{"formula": "dissociation of adsorbed AlHI into adsorbed AlH and I on the Al/Co-terminated CoAl(110) surface", "xc": "rev-vdW-DF2", "remark": "this method puts whole depositions too far uphill", "reaction energy (each species adsorbed separately) [eV]": -0.07}